crystal  space group  method  result
Cu<sub>2</sub>AuF<sub>8</sub>  P-1, No. 2  r²SCAN+U+rVV10  average net Bader charge per Cu atom 1.61 e; average net Bader charge per Au atom 1.63 e; average net Bader charge per F atom -0.61 e
RbIn<sub>2</sub>NpBr<sub>6</sub>  R3, No. 146  r²SCAN+rVV10  formation energy -1.42 eV per atom
AgNiSbS<sub>3</sub>  P2<sub>1</sub>2<sub>1</sub>2<sub>1</sub>, No. 19  r²SCAN  shear modulus 10.4 GPa; Young's modulus 28.1 GPa; Poisson coefficient 0.36; density 5.00 g/cm3; bulk modulus of elasticity 29.4 GPa; universal elastic anisotropy (A<sub>U</sub>) 1.2
Ga2PdSr2Zn  No. 72  r²SCAN  unscreened free-carrier plasma energy ħω_p 3.17 eV; minimum principal-axis bare plasma energy ħω_p,min 2.18 eV; energy of the lowest plasmon mode 11.00 eV; quasi-static Q<sub>LSPR</sub> (−ε<sub>1</sub>/ε<sub>2</sub>) at 633 nm 0.28; fraction of incident sunlight absorbed by an opaque specimen 40 %; luminous transmittance of a 10 nm thick film 31 %